DFT results

Calculations on (cyclopentadienyl)indium adsorbed on a full inhibitor layer of (dimethylamino)trimethylsilane (bound by SiMe3(NMe2) + H* → SiC3H9* + C2H7N; 2.8 per nm²), less one molecule per cell, on amorphous SiO2 with 4.1×10¹⁴ OH/cm² (A = 1.45 nm² per cell) with ωB97M-V//r²SCAN+rVV10 (remark: not checked against measurements; one patch of a glass that a learned potential made; the slab has a lower form) yield an adsorption energy for molecular (undissociated) adsorption, negative if favourable of -0.67 eV.
With r²SCAN+rVV10, we obtain for Mo(CO)6 adsorbed on a full inhibitor layer of CF3COOH (bound by CF3COOH + NH2* → C2O2F3* + NH3; 3.4 per nm²) on a-Si3N4 with 4.3 NH2/nm² and 4.3 NH/nm² (A = 1.16 nm² per cell) (remark: not checked against measurements; one patch of a glass that a learned potential made; the slab has a lower form) an adsorption energy for molecular (undissociated) adsorption, negative if favourable of -0.69 eV.
Calculations on dicarbonyl(methylcyclopentadienyl)(nitrosyl)molybdenum adsorbed on a full inhibitor layer of aniline (bound by aniline → C6H6N* + ½ H2; 2.0 per nm²), less one molecule per cell, on W(110) (clean surface) (A = 1.48 nm² per cell) with optB88-vdW//r²SCAN+rVV10 (remark: not checked against measurements; the adsorbed molecule has taken so much charge that it has all but reacted) yield an adsorption energy for molecular (undissociated) adsorption, negative if favourable of -5.44 eV.
With optB88-vdW//r²SCAN+rVV10, we obtain for HfI4 adsorbed on a full inhibitor layer of butylphosphonic acid (bound by BuPO3H2 → PC4H10O3* + ½ H2; 5.7 per nm²), less one molecule per cell, on Ru(0001) (clean surface) (A = 1.57 nm² per cell) (remark: not checked against measurements; the reference layer relaxed to a lower form) an adsorption energy for molecular (undissociated) adsorption, negative if favourable of -0.67 eV.